Compound  System  Method  Remark  Result
non-crystalline In<sub>2</sub>O<sub>3</sub>  O atom (bonded to 4 In; 3.99 Å from the defect) (the higher in coupling of 2 such) at interstitial H (charge -1; as a hydroxyl; nearest metals In at 2.4 Å, In at 2.5 Å, In at 2.7 Å, In at 2.9 Å and In at 2.9 Å)  r2SCAN  such values missed their lab check; a learned potential made the glass; it may ionize in a larger cell; metals trap two of the electrons, and in HSE06 such forms are almost never as stable as charge +1; includes a lasting rearrangement of the glass  ¹⁷O quadrupole coupling C_Q (eQV_zz/h) 3.36 MHz; asymmetry parameter η of the electric field gradient tensor 0.71
non-crystalline Ga<sub>2</sub>O<sub>3</sub>  O atom (bonded to 3 Ga; 2.80 Å from the defect) at interstitial H (charge -1; as H on metal; nearest metals Ga at 1.6 Å, Ga at 1.8 Å, Ga at 2.8 Å, Ga at 2.8 Å and Ga at 3.0 Å)  r2SCAN  such values missed their lab check; a learned potential made the glass; usually not the lowest form at this charge; includes a lasting rearrangement of the glass  ¹⁷O quadrupole coupling C_Q (eQV_zz/h) 4.89 MHz; asymmetry parameter η of the electric field gradient tensor 0.18
amorphous phase of In-Ga-Zn-O with 2:1:3 cation stoichiometry  O atom (bonded to 2 In and 2 Zn; 3.72 Å from the defect) at an O vacancy holding one H (charge -1; as H on metal; the missing O was bonded to 1 In and 3 Zn; nearest metals Zn at 2.0 Å, Zn at 2.2 Å, In at 2.2 Å, Zn at 2.4 Å and Zn at 3.2 Å)  HSE06 on r²SCAN geometries  such values missed their lab check; a learned potential made the glass; it may ionize in a larger cell; metals trap two of the electrons, and in HSE06 such forms are almost never as stable as charge +1  ¹⁷O quadrupole coupling C_Q (eQV_zz/h) 2.21 MHz
In-Zn-O in the amorphous phase (In:Zn at. ratio 5:1)  O atom (bonded to 3 In and 1 Zn; 3.31 Å from the defect) at an O vacancy holding one H (charge -1; as H on metal; the missing O was bonded to 3 In; nearest metals In at 1.7 Å, In at 2.0 Å, In at 2.3 Å, In at 2.9 Å and Zn at 3.4 Å)  HSE06 on r²SCAN geometries  such values missed their lab check; a learned potential made the glass; the structure isn't a minimum in HSE06; it may ionize in a larger cell; metals trap two of the electrons, and in HSE06 such forms are almost never as stable as charge +1  ¹⁷O quadrupole coupling C_Q (eQV_zz/h) 1.61 MHz
In-Zn-O in the amorphous phase (In:Zn at. ratio 1:3)  O atom (bonded to 2 In and 2 Zn; 3.85 Å from the defect) at an O vacancy (charge +2; the missing O was bonded to 4 Zn; nearest metals Zn at 1.8 Å, Zn at 1.9 Å, Zn at 2.0 Å, Zn at 2.1 Å and Zn at 3.0 Å)  r2SCAN  such values missed their lab check; a learned potential made the glass  ¹⁷O quadrupole coupling C_Q (eQV_zz/h) -3.18 MHz; asymmetry parameter η of the electric field gradient tensor 0.31
amorphous phase of In-Ga-Zn-O with 4:1:1 cation stoichiometry  O atom (bonded to 3 In; 3.53 Å from the defect) at an O vacancy (charge 0; the missing O was bonded to 4 In; nearest metals In at 1.6 Å, In at 1.9 Å, In at 2.0 Å, In at 2.7 Å and In at 3.6 Å)  HSE06 on r²SCAN geometries  such values missed their lab check; a learned potential made the glass  ¹⁷O quadrupole coupling C_Q (eQV_zz/h) 3.91 MHz
Ga-Zn-O in the amorphous phase (Ga:Zn at. ratio 1:2)  O atom (bonded to 2 Ga and 2 Zn; 3.53 Å from the defect) at an O vacancy holding one H (charge -1; as H on metal; the missing O was bonded to 1 Ga and 3 Zn; nearest metals Zn at 1.3 Å, Ga at 1.7 Å, Zn at 2.0 Å, Zn at 2.1 Å and Zn at 3.2 Å)  HSE06 on r²SCAN geometries  such values missed their lab check; a learned potential made the glass; it may ionize in a larger cell; metals trap two of the electrons, and in HSE06 such forms are almost never as stable as charge +1  ¹⁷O quadrupole coupling C_Q (eQV_zz/h) 4.37 MHz
amorphous phase of In-Ga-Zn-O with 1:4:1 cation stoichiometry  O atom (bonded to 3 Ga; 2.69 Å from the defect) at interstitial H (charge +1; as a hydroxyl; nearest metals Ga at 2.4 Å, In at 2.7 Å, Ga at 3.0 Å, Zn at 3.1 Å and Ga at 3.4 Å)  LAK on r²SCAN geometries  such values missed their lab check; a learned potential made the glass; the sign means little, as η is near 1  ¹⁷O quadrupole coupling C_Q (eQV_zz/h) 5.52 MHz